[PBEsol] hexagonal TeZr (space group P-6m2), under biaxial strain of +2.4% in the (10-10) plane (remark: without LO-TO splitting): maximum zone-center phonon frequency (no LO-TO splitting) = 198 cm⁻¹
[PET-OMat-S (machine-learned potential)] trigonal AlIn5N3P3 (space group P3m1) (remark: without LO-TO splitting): maximum zone-center phonon frequency (no LO-TO splitting) = 665 cm⁻¹
[HSEsol] tetra-auricupride (AuCu), +2% [110] uniaxial strain (remark: doubtful: it relaxed to a cell whose proportions differ from the given one's by over 8%; without LO-TO splitting): maximum zone-center phonon frequency (no LO-TO splitting) = 199 cm⁻¹
[SevenNet-0 (machine-learned potential)] Sc2Se3 (space group Pnma), +4.5% biaxial strain in the (001) plane, other dimensions held (remark: without LO-TO splitting): maximum zone-center phonon frequency (no LO-TO splitting) = 233 cm⁻¹
[PET-OMAD-S (machine-learned potential)] cubic InLuMgSc (space group F-43m) (remark: without LO-TO splitting): maximum zone-center phonon frequency (no LO-TO splitting) = 231 cm⁻¹
[rVV10] trigonal O5SeTi3 (space group P31m) (remark: without LO-TO splitting): maximum zone-center phonon frequency (no LO-TO splitting) = 600 cm⁻¹
[PET-OMat-S (machine-learned potential)] Hf4GeC2S (space group P-6m2) (remark: without LO-TO splitting): maximum zone-center phonon frequency (no LO-TO splitting) = 583 cm⁻¹
[r²SCAN] rhombohedral InLaSe2 (space group R3m), fixed YInSe2 cell (remark: without LO-TO splitting): maximum zone-center phonon frequency (no LO-TO splitting) = 172 cm⁻¹
[HSEsol] cubic GaHfRhRu (space group F-43m) (remark: without LO-TO splitting): maximum zone-center phonon frequency (no LO-TO splitting) = 229 cm⁻¹
[r²SCAN] HfZrCoNi (space group Amm2), +2% biaxial strain in the (001) plane (remark: without LO-TO splitting): maximum zone-center phonon frequency (no LO-TO splitting) = 213 cm⁻¹
[HSE06] tetragonal Cl2Cs2I2Sn (space group I4/mmm), under biaxial strain of -0.8% in the (100) plane (remark: without LO-TO splitting): maximum zone-center phonon frequency (no LO-TO splitting) = 112 cm⁻¹
[LDA+SOC] 4H-Cu (remark: without LO-TO splitting): maximum zone-center phonon frequency (no LO-TO splitting) = 274 cm⁻¹